Computed values

Compound; Symmetry; Case; Method; Remark; Result
ordered CuTe0.5S0.5; Cmc21, orthorhombic; same cell size and shape as Ag2TeS; PBEsol; doubtful: a control may not isolate what it is meant to, or may not be quite as described; lowest Γ-point phonon frequency excluding acoustic modes (imaginary reported as negative) -48.09 cm-1
C11b AlCr2; -; ε_biax = -1.6% in the (110) plane; PBEsol; without LO-TO splitting; highest Γ-point phonon frequency 412 cm-1
Zn6Mo; Fm-3m, cubic; -; PBEsol+DMFT; -; "largest persistent d-electron local moment in the paramagnet 0.379 μ_B; largest instantaneous d-electron local moment 1.714 μ_B; quasi-particle mass in units of the bare band mass 1.241"
Sr2CaAlN3; P4/mmm; -; PBEsol; -; D(E) averaged from about 0.2 eV below to about 0.2 eV above E_F 0.167 states/eV per atom
IrLiTe2; P63/mmc, hexagonal; -; HSE06; -; calculated VBM–CBM gap 0.91 eV
Bi2Mn2Eu; P-3m1, trigonal; -; HSE12s; not the ground state; lowest Γ-point phonon frequency excluding acoustic modes (imaginary reported as negative) 50.37 cm-1
Al2BiLaO6; Imm2, orthorhombic; uniaxial strain ∥ [100]: +1.5%; HSE06; -; "calculated smallest valence-to-conduction band gap at the same k-point 5.072 eV; energy difference ΔE with respect to the unstrained lattice 2.288 meV/atom; uniaxial stress (tension positive) 4.422 GPa"
CdMgSn; P4/nmm; on the lattice of CdMnSn; rVV10; -; "D(E) averaged from about 0.4 eV below to about 0.4 eV above E_F 0.385 states/eV per atom; largest normal-mode wavenumber at the simulation cell's Brillouin-zone center 278.6 cm-1"
SnSr4GeO8; C2/m, monoclinic; -; rigid-ion Morse (force field); -; V/N 14.0 Å3/atom
PtNbS3Se; P3m1, trigonal; -; SCAN+rVV10; -; V/N 19.6 Å3/atom
Pd4V3; P6/mmm, hexagonal; -; OFR2; -; formation enthalpy -0.17 eV per atom
RhIrBaO6; P312, trigonal; -; HSE06; doubtful; calculated VBM–CBM gap 0.47 eV